Calculated properties

| Formula | System | Functional | Remark | Effective number of nearest neighbors around Bi | Greatest distance of any Bi atom from its ideal site [Å] | Average Ta bond length [Å] | Length of the shortest bond to any tantalum atom [Å] | Effective number of nearest neighbors around Ta | Greatest distance of any Ta atom from its ideal site [Å] |
|---|---|---|---|---|---|---|---|---|---|
| (Bi + Ta)-doped rutile TiO2 (16-f.u. cell, Ti sites substituted with 1 Bi and 1 Ta) | lowest-energy configuration found, zero stress, space group P1 | r²SCAN+rVV10 | not checked against measurements; the rutile cell can't hold a distortion that may lower it | 6 | 0.01 | 1.984 | 1.945 | 6 | 0.05 |